ordered Hf0.5Zr0.5O2 (space group Pc, #7), pair made of an Y dopant on a Hf site and a La dopant on a Hf site, polar orthorhombic phase, Hf and Zr in alternate (001) planes, charge -1, spin 1/2, about C1 symmetry, nucleus: O with 1 Zr at 2.07 Å, 1 O at 2.13 Å, 1 Y at 2.22 Å and 1 La at 2.29 Å, with the most spin / HSE06 hybrid DFT (remark: this charge is never the stable one) / ¹⁷O isotropic hyperfine coupling constant: -58.4 MHz / electron–nuclear dipolar coupling constant T for ¹⁷O (A∥ = A_iso + 2T): -88.9 MHz / nuclear quadrupole coupling constant of ¹⁷O: -9.68 MHz / η_Q: 0.29 / atomic spin population (Voronoi partitioning): 0.546 electrons / local s-channel spin population (PAW-sphere projection): 0.011 electrons
B1 MgO, pair made of a vacancy on the Mg sublattice and a Sc dopant on a Mg site, charge +2, spin 3/2, about C2v symmetry, nucleus: O with 6 Mg at 2.09 to 2.13 Å, 5.12 Å from the atom with the most spin, mean of 2 alike / PBEsol on HSE06 geometries / ¹⁷O isotropic hyperfine coupling constant: -0.47 MHz / electron–nuclear dipolar coupling constant T for ¹⁷O (A∥ = A_iso + 2T): -2.24 MHz / nuclear quadrupole coupling constant of ¹⁷O: -0.86 MHz / atomic spin population (Voronoi partitioning): 0.048 electrons
alpha-Al2O3 (space group R-3c), Ca on Al's site next to a vacancy of O, charge +2, spin 1/2, about C1 symmetry, nucleus: O with 4 Al at 1.87 to 2.01 Å, 2.52 Å from the atom with the most spin / HSE06 hybrid DFT / ¹⁷O isotropic hyperfine coupling constant: -14.2 MHz / electron–nuclear dipolar coupling constant T for ¹⁷O (A∥ = A_iso + 2T): -18.0 MHz / nuclear quadrupole coupling constant of ¹⁷O: -1.07 MHz / η_Q: 0.81 / atomic spin population (Voronoi partitioning): 0.101 electrons / local s-channel spin population (PAW-sphere projection): 0.003 electrons
m-ZrO2, pair made of a Ta dopant on a Zr site and a Cl dopant on an O site, charge 0, spin 1, on the O site with 3 Zr at a mean 2.09 Å, about C1 symmetry, nucleus: O with 2 Zr at 2.05 to 2.08 Å and 1 Ta at 2.14 Å, 2.14 Å from the atom with the most spin / DD-PBE0 on HSE06 geometries / ¹⁷O isotropic hyperfine coupling constant: 2.43 MHz / electron–nuclear dipolar coupling constant T for ¹⁷O (A∥ = A_iso + 2T): 1.34 MHz / nuclear quadrupole coupling constant of ¹⁷O: -2.07 MHz / atomic spin population (Voronoi partitioning): 0.067 electrons
β-Ga2O3 (space group C2/m), Li on Ga's site next to Sn on Ga's site, charge 0, spin 1/2, on the Ga site with 6 O at a mean 2.00 Å and the Ga site with 6 O at a mean 2.00 Å, about C1 symmetry, nucleus: O with 2 Ga at 1.90 to 2.05 Å and 1 Li at 2.15 Å, with the most spin / HSE06 hybrid DFT / ¹⁷O isotropic hyperfine coupling constant: -50.5 MHz / electron–nuclear dipolar coupling constant T for ¹⁷O (A∥ = A_iso + 2T): -132 MHz / nuclear quadrupole coupling constant of ¹⁷O: -14.4 MHz / η_Q: 0.50 / atomic spin population (Voronoi partitioning): 0.896 electrons / local s-channel spin population (PAW-sphere projection): 0.013 electrons
monoclinic HfO2 (space group P21/c, #14), pair made of a Sr dopant on a Hf site and a C dopant on an O site, charge -1, spin 1/2, on the O site with 3 Hf at a mean 2.08 Å, about C1 symmetry, nucleus: O with 1 C at 1.47 Å and 3 Hf at 2.19 to 2.24 Å, 1.47 Å from the atom with the most spin / HSE06 hybrid DFT / ¹⁷O isotropic hyperfine coupling constant: -9.59 MHz / electron–nuclear dipolar coupling constant T for ¹⁷O (A∥ = A_iso + 2T): -11.2 MHz / nuclear quadrupole coupling constant of ¹⁷O: -7.06 MHz / η_Q: 0.42 / atomic spin population (Voronoi partitioning): 0.068 electrons / local s-channel spin population (PAW-sphere projection): 0.001 electrons
wurtzite ZnO (space group P63mc, #186), pair made of a Na dopant on a Zn site and a Cu dopant on a Zn site, charge -1, spin 1/2, about Cs symmetry, nucleus: O with 3 Zn at 1.96 to 1.98 Å and 1 Cu at 1.99 Å, 1.99 Å from the atom with the most spin / DD-PBE0 on HSE06 geometries / ¹⁷O isotropic hyperfine coupling constant: -4.27 MHz / electron–nuclear dipolar coupling constant T for ¹⁷O (A∥ = A_iso + 2T): -4.83 MHz / nuclear quadrupole coupling constant of ¹⁷O: -0.66 MHz / atomic spin population (Voronoi partitioning): 0.024 electrons
rutile GeO2, Zn dopant on a Ge site, charge +1, spin 3/2, about C2h symmetry, nucleus: O with 2 Ge at 1.93 to 1.95 Å and 1 Zn at 2.06 Å, with the most spin, mean of 2 alike / DD-PBE0 on HSE06 geometries / ¹⁷O isotropic hyperfine coupling constant: -17.0 MHz / electron–nuclear dipolar coupling constant T for ¹⁷O (A∥ = A_iso + 2T): -41.7 MHz / nuclear quadrupole coupling constant of ¹⁷O: -12.0 MHz / atomic spin population (Voronoi partitioning): 0.821 electrons
tetragonal ZrSiO4 (space group I41/amd, #141), pair made of H in an interstitial position and a La dopant on a Zr site, charge +1, spin 1/2, about C1 symmetry, nucleus: O with 1 Si at 1.68 Å, 1 Zr at 2.22 Å and 1 La at 2.58 Å, with the most spin / r2SCAN on HSE06 geometries (remark: this charge is never the stable one; in a test radical the isotropic part was over 25% off the all-electron value) / ¹⁷O isotropic hyperfine coupling constant: -66.2 MHz / electron–nuclear dipolar coupling constant T for ¹⁷O (A∥ = A_iso + 2T): -62.8 MHz
low quartz (SiO2), pair made of Cu in an interstitial position and a Sn dopant on a Si site, charge +2, spin 1/2, about C1 symmetry, nucleus: O with 2 Si at 1.62 to 1.65 Å, 2.58 Å from the atom with the most spin / DD-PBE0 on HSE06 geometries / ¹⁷O isotropic hyperfine coupling constant: -7.19 MHz / electron–nuclear dipolar coupling constant T for ¹⁷O (A∥ = A_iso + 2T): -1.77 MHz / nuclear quadrupole coupling constant of ¹⁷O: -4.98 MHz / atomic spin population (Voronoi partitioning): 0.007 electrons
hafnon (HfSiO4), pair made of a N dopant on an O site and a B dopant on a Si site, charge +3, spin 1/2, about C1 symmetry, nucleus: O with 1 N at 1.17 Å and 2 Hf at 2.43 to 2.59 Å, 1.17 Å from the atom with the most spin / PBEsol on HSE06 geometries / ¹⁷O isotropic hyperfine coupling constant: 1.56 MHz / electron–nuclear dipolar coupling constant T for ¹⁷O (A∥ = A_iso + 2T): -42.1 MHz / nuclear quadrupole coupling constant of ¹⁷O: 6.36 MHz / atomic spin population (Voronoi partitioning): 0.235 electrons
cubic Y2O3 (space group Ia-3), Si on Y's site next to a vacancy of O, charge 0, spin 1/2, on the Y site with 6 O at a mean 2.28 Å, about C1 symmetry, nucleus: O with 3 Y at 2.17 to 2.20 Å, 3.36 Å from the atom with the most spin / DD-PBE0 on HSE06 geometries (remark: this charge is never the stable one) / ¹⁷O isotropic hyperfine coupling constant: -6.71 MHz / electron–nuclear dipolar coupling constant T for ¹⁷O (A∥ = A_iso + 2T): -1.64 MHz / nuclear quadrupole coupling constant of ¹⁷O: 0.63 MHz / atomic spin population (Voronoi partitioning): 0.022 electrons
c-In2O3, Tc dopant on an In site, charge +3, spin 1/2, on the In site with 6 O at a mean 2.19 Å, about C2 symmetry, nucleus: O with 1 Tc at 1.85 Å and 3 In at 2.34 to 2.42 Å, 1.85 Å from the atom with the most spin, mean of 2 alike / r2SCAN on HSE06 geometries (remark: in a test radical the isotropic part was over 25% off the all-electron value) / ¹⁷O isotropic hyperfine coupling constant: -10.8 MHz / electron–nuclear dipolar coupling constant T for ¹⁷O (A∥ = A_iso + 2T): -14.2 MHz
anatase TiO2 (space group I41/amd, #141), vanadium dopant on a Ti site, charge 0, spin 1/2, about Cs symmetry, nucleus: O with 2 Ti at 1.91 to 1.97 Å and 1 V at 1.95 Å, 1.95 Å from the atom with the most spin, mean of 2 alike / PBEsol on HSE06 geometries / ¹⁷O isotropic hyperfine coupling constant: 3.52 MHz / electron–nuclear dipolar coupling constant T for ¹⁷O (A∥ = A_iso + 2T): -2.73 MHz / nuclear quadrupole coupling constant of ¹⁷O: -1.65 MHz / atomic spin population (Voronoi partitioning): 0.014 electrons